Simulation summary

1. Cs$_2$OsBrCl$_5$ (space group I4mm): r2SCAN+rVV10 principal EFG component V$_{zz}$ at the Cs site -2.39 ×10²¹ V/m², Cs quadrupolar asymmetry parameter η$_Q$ 0.40, size of the Cs NMR quadrupolar coupling C$_Q$ 0.198 MHz, position of the highest-frequency peak in the cesium NQR spectrum 0.042 MHz, principal EFG component V$_{zz}$ at the Os site 37.5 ×10²¹ V/m², Os quadrupolar asymmetry parameter η$_Q$ 0.10
2. La$_3$PtSb (space group Pnma): r2SCAN+rVV10 principal EFG component V$_{zz}$ at the Pt site -20.8 ×10²¹ V/m², Pt quadrupolar asymmetry parameter η$_Q$ 0.51
3. RuRh$_7$Pt$_4$ (space group P$\bar{3}$m1): r2SCAN meta-GGA principal EFG component V$_{zz}$ at the Ru site 0.75 ×10²¹ V/m², size of the Ru NMR quadrupolar coupling C$_Q$ 8.35 MHz, position of the highest-frequency peak in the ruthenium NQR spectrum 2.50 MHz
4. CrRh2Au (space group P4/mmm): r2SCAN meta-GGA principal EFG component V$_{zz}$ at the Au site 3.48 ×10²¹ V/m², Au quadrupolar asymmetry parameter η$_Q$ 0.00, size of the Au NMR quadrupolar coupling C$_Q$ 46.0 MHz, position of the highest-frequency peak in the gold NQR spectrum 23.0 MHz
5. Sr$_3$NiIrO$_6$ (space group R$\bar{3}$c): r2SCAN+U principal EFG component V$_{zz}$ at the Ir site -25.7 ×10²¹ V/m², Ir quadrupolar asymmetry parameter η$_Q$ 0.37, size of the Ir NMR quadrupolar coupling C$_Q$ 506 MHz, position of the highest-frequency peak in the iridium NQR spectrum 259 MHz
6. SrIrGe$_2$Si (space group I4mm): r2SCAN meta-GGA principal EFG component V$_{zz}$ at the Ir site -3.42 ×10²¹ V/m², Ir quadrupolar asymmetry parameter η$_Q$ 0.00
7. Rb$_3$AuI$_2$ (space group Immm): r2SCAN+rVV10 principal EFG component V$_{zz}$ at the Au site 1.13 ×10²¹ V/m², Au quadrupolar asymmetry parameter η$_Q$ 0.19, size of the Au NMR quadrupolar coupling C$_Q$ 15.0 MHz, position of the highest-frequency peak in the gold NQR spectrum 7.55 MHz
8. MgRh$_2$Ir (space group Imm2): r2SCAN meta-GGA principal EFG component V$_{zz}$ at the Ir site 3.20 ×10²¹ V/m², Ir quadrupolar asymmetry parameter η$_Q$ 0.68, size of the Ir NMR quadrupolar coupling C$_Q$ 63.2 MHz, position of the highest-frequency peak in the iridium NQR spectrum 34.0 MHz
9. K2IrTa3O12 (space group R-3m): r2SCAN meta-GGA principal EFG component V$_{zz}$ at the Ir site -15.7 ×10²¹ V/m², Ir quadrupolar asymmetry parameter η$_Q$ 0.00
10. MnIrBr6 (space group P-31m): r2SCAN+U+rVV10 principal EFG component V$_{zz}$ at the Mn site -0.21 ×10²¹ V/m², size of the Mn NMR quadrupolar coupling C$_Q$ 1.69 MHz, position of the highest-frequency peak in the manganese NQR spectrum 0.506 MHz, principal EFG component V$_{zz}$ at the Ir site -9.34 ×10²¹ V/m², Ir quadrupolar asymmetry parameter η$_Q$ 0.00
11. La$_3$Ir$_2$Ge$_4$ (space group C2/m): r2SCAN meta-GGA principal EFG component V$_{zz}$ at the Ir site 11.8 ×10²¹ V/m², Ir quadrupolar asymmetry parameter η$_Q$ 0.49, size of the Ir NMR quadrupolar coupling C$_Q$ 234 MHz, position of the highest-frequency peak in the iridium NQR spectrum 122 MHz
12. HgP$_2$ (space group R3m): r2SCAN+rVV10 principal EFG component V$_{zz}$ at the Hg site 9.04 ×10²¹ V/m², Hg quadrupolar asymmetry parameter η$_Q$ 0.00, size of the Hg NMR quadrupolar coupling C$_Q$ 84.6 MHz, position of the highest-frequency peak in the mercury NQR spectrum 42.3 MHz
13. LaIr (space group Cmcm): r2SCAN meta-GGA principal EFG component V$_{zz}$ at the Ir site 18.7 ×10²¹ V/m², Ir quadrupolar asymmetry parameter η$_Q$ 0.17
14. Sr$_2$PtGa$_3$Al$_4$ (space group P$\bar{4}$m2): r2SCAN meta-GGA principal EFG component V$_{zz}$ at the Pt site -12.9 ×10²¹ V/m², Pt quadrupolar asymmetry parameter η$_Q$ 0.00
15. Rb$_2$NaHgCl$_5$ (space group Cmc2$_1$): r2SCAN+rVV10 principal EFG component V$_{zz}$ at the Hg site -19.6 ×10²¹ V/m², Hg quadrupolar asymmetry parameter η$_Q$ 0.63
16. Ca$_2$NiIrSn$_4$ (space group Amm2): r2SCAN meta-GGA principal EFG component V$_{zz}$ at the Ir site -10.7 ×10²¹ V/m², Ir quadrupolar asymmetry parameter η$_Q$ 0.68
17. Ag$_3$AuSeS (space group I2$_1$3): r2SCAN meta-GGA principal EFG component V$_{zz}$ at the Au site -43.0 ×10²¹ V/m², Au quadrupolar asymmetry parameter η$_Q$ 0.00, size of the Au NMR quadrupolar coupling C$_Q$ 568 MHz, position of the highest-frequency peak in the gold NQR spectrum 284 MHz
18. Fe$_2$Pt (space group C2/m): r2SCAN meta-GGA principal EFG component V$_{zz}$ at the Pt site -3.70 ×10²¹ V/m², Pt quadrupolar asymmetry parameter η$_Q$ 0.73
19. PtAuSb$_4$ (space group P2$_1$/c): r2SCAN meta-GGA principal EFG component V$_{zz}$ at the Pt site -4.75 ×10²¹ V/m², Pt quadrupolar asymmetry parameter η$_Q$ 0.31, principal EFG component V$_{zz}$ at the Au site -1.84 ×10²¹ V/m², Au quadrupolar asymmetry parameter η$_Q$ 0.80, size of the Au NMR quadrupolar coupling C$_Q$ 24.3 MHz, position of the highest-frequency peak in the gold NQR spectrum 13.4 MHz
20. Rb$_6$OBr$_3$ (space group R$\bar{3}$c): r2SCAN+rVV10 principal EFG component V$_{zz}$ at the Rb site -6.92 ×10²¹ V/m², Rb quadrupolar asymmetry parameter η$_Q$ 0.12, size of the Rb NMR quadrupolar coupling C$_Q$ 22.3 MHz, position of the highest-frequency peak in the rubidium NQR spectrum 11.2 MHz, principal EFG component V$_{zz}$ at the O site 0.084 ×10²¹ V/m², O quadrupolar asymmetry parameter η$_Q$ 0.00
21. Y$_3$Mg$_3$AuZn$_2$ (space group P$\bar{6}$2m): r2SCAN meta-GGA principal EFG component V$_{zz}$ at the Au site 6.06 ×10²¹ V/m², Au quadrupolar asymmetry parameter η$_Q$ 0.00, size of the Au NMR quadrupolar coupling C$_Q$ 80.1 MHz, position of the highest-frequency peak in the gold NQR spectrum 40.0 MHz
22. Au2NbAl (space group P4/mmm): r2SCAN meta-GGA principal EFG component V$_{zz}$ at the Au site -2.92 ×10²¹ V/m², Au quadrupolar asymmetry parameter η$_Q$ 0.00, size of the Au NMR quadrupolar coupling C$_Q$ 38.6 MHz, position of the highest-frequency peak in the gold NQR spectrum 19.3 MHz
23. Sc$_2$ZrIr$_2$ (space group P$\bar{3}$m1): r2SCAN meta-GGA principal EFG component V$_{zz}$ at the Ir site -8.63 ×10²¹ V/m², Ir quadrupolar asymmetry parameter η$_Q$ 0.00, size of the Ir NMR quadrupolar coupling C$_Q$ 170 MHz, position of the highest-frequency peak in the iridium NQR spectrum 85.1 MHz
24. PdAg$_4$Au$_4$ (space group I4/mmm): r2SCAN meta-GGA principal EFG component V$_{zz}$ at the Au site -5.25 ×10²¹ V/m², Au quadrupolar asymmetry parameter η$_Q$ 0.42, size of the Au NMR quadrupolar coupling C$_Q$ 69.4 MHz, position of the highest-frequency peak in the gold NQR spectrum 35.7 MHz
25. MgIr$_2$Sn (space group P4/mmm): r2SCAN meta-GGA principal EFG component V$_{zz}$ at the Ir site -10.4 ×10²¹ V/m², Ir quadrupolar asymmetry parameter η$_Q$ 0.00
26. Ni$_3$Au$_2$Al$_2$ (space group R$\bar{3}$m): r2SCAN meta-GGA principal EFG component V$_{zz}$ at the Au site -10.9 ×10²¹ V/m², Au quadrupolar asymmetry parameter η$_Q$ 0.00, size of the Au NMR quadrupolar coupling C$_Q$ 144 MHz, position of the highest-frequency peak in the gold NQR spectrum 72.0 MHz
27. ZrTiCo$_2$Ir$_2$Zn$_2$ (space group P$\bar{4}$m2): r2SCAN meta-GGA principal EFG component V$_{zz}$ at the Co site 0.68 ×10²¹ V/m², Co quadrupolar asymmetry parameter η$_Q$ 0.06
28. anyuiite (AuPb$_2$): r2SCAN meta-GGA principal EFG component V$_{zz}$ at the Au site -15.3 ×10²¹ V/m², Au quadrupolar asymmetry parameter η$_Q$ 0.00, size of the Au NMR quadrupolar coupling C$_Q$ 202 MHz, position of the highest-frequency peak in the gold NQR spectrum 101 MHz, Pb quadrupolar asymmetry parameter η$_Q$ 0.44
29. FrAuPo (space group Pmma): r2SCAN+rVV10 principal EFG component V$_{zz}$ at the Au site -39.9 ×10²¹ V/m², Au quadrupolar asymmetry parameter η$_Q$ 0.40, size of the Au NMR quadrupolar coupling C$_Q$ 528 MHz, position of the highest-frequency peak in the gold NQR spectrum 271 MHz
30. LaAgAu (space group Immm): r2SCAN meta-GGA principal EFG component V$_{zz}$ at the Au site 31.3 ×10²¹ V/m², Au quadrupolar asymmetry parameter η$_Q$ 0.09, size of the Au NMR quadrupolar coupling C$_Q$ 414 MHz, position of the highest-frequency peak in the gold NQR spectrum 207 MHz
31. TiNi$_2$Ir (space group P4/mmm): r2SCAN meta-GGA principal EFG component V$_{zz}$ at the Ir site -15.1 ×10²¹ V/m², Ir quadrupolar asymmetry parameter η$_Q$ 0.00, size of the Ir NMR quadrupolar coupling C$_Q$ 298 MHz, position of the highest-frequency peak in the iridium NQR spectrum 149 MHz
32. NiRh$_4$Ir$_4$ (space group I4/mmm): r2SCAN meta-GGA principal EFG component V$_{zz}$ at the Ni site 0.14 ×10²¹ V/m², size of the Ni NMR quadrupolar coupling C$_Q$ 0.545 MHz, position of the highest-frequency peak in the nickel NQR spectrum 0.273 MHz